Simulation summary

Q: What does r²SCAN+U give for the LaMnThOsO₇ (110) surface [Imm2, orthorhombic]?
A: The surface energy is 0.91 J/m2.